Computed values

crystal; symmetry; case; method; remark; result
ordered In0.8Ga0.2As0.2Sb0.8; R3m, no. 160; at a pressure of 4.5 GPa; DFT-PBEsol; -; DOS near EF (about ±0.2 eV) 0.039 states/eV per atom
RuTe5; Cmmm; at 1.5 GPa; r2SCAN-L; -; DOS near EF (about ±0.2 eV) 0.638 states/eV per atom
LuAgSn; P6_3mc, no. 186; -; DFT-HSE06; -; DOS near EF (about ±0.2 eV) 0.112 states/eV per atom
Y3Au2Ge; P4/mmm, no. 123; -; DFT-r2SCAN; -; product of resistivity and electron mean free path along the c direction 23.61 10⁻¹⁶ Ω m²
Zn2Si; Immm, no. 71; -; DFT-PBEsol; -; atomic volume 14.7 Å³ per atom
ordered Cs0.5Rb0.5PF4; C2, no. 5; -; DFT (LDA); doubtful; hole effective mass (harmonic mean over directions) 5.213 m_0
LiNbO3-type ZnTiO3; -; [0001] axis strained uniaxially by -3%; DFT-r2SCAN; -; average lateral strain 0.743 %
InSbTeSSe; Pm, no. 6; -; optB88-vdW; -; calculated E_gap 0.37 eV
ordered HgS0.6Se0.2Te0.2; R3m, no. 160; -; DFT-r2SCAN; without LO-TO splitting; highest Γ-point phonon frequency 272 1/cm
LuHfPd2; Pm; -; optB86b-vdW; -; DOS near EF (about ±0.4 eV) 0.618 states/eV per atom
TiNBr; R-3m, no. 166; -3% axial strain along [11-20] at fixed cross-section; MACE-MPA-0+D3(BJ) (machine-learned potential); -; lowest optical phonon frequency at Γ (imaginary shown as negative) 66.65 1/cm
perovskite GdScO3; -; [100] axis strained uniaxially by +3%; DFT-PBEsol; -; magnetic moment per atom 1.40 μB per atom
ordered Sc0.25In0.5Al0.25N; Cmmm, no. 65; [001] axis strained uniaxially by -2%; DFT-PBEsol; -; "strain-induced change in total energy 4.846 meV atom⁻¹; stress along the uniaxial loading direction (positive for tension) -6.941 GPa"
ordered In0.5Al1.5Ru; P4/mmm, no. 123; -; PET-OMAD-S (machine-learned potential); doubtful: it relaxed to a cell whose proportions differ from the given one's by over 8%; "isotropic shear modulus μ (Hill approximation) 35.29 GPa; Young's modulus (Voigt–Reuss–Hill average) 94.83 GPa; elastic constant C11 257.8 GPa; elastic constant C12 98.05 GPa; elastic constant C13 68.38 GPa; elastic constant C33 85.22 GPa"
KSnAlF6; P1, no. 1; -; DFT-PBEsol; -; B0 21 GPa
MgScCuSn; F-43m, no. 216; lattice fixed to that of MgScPdSn; DFT-r2SCAN; -; calculated E_gap 0.00 eV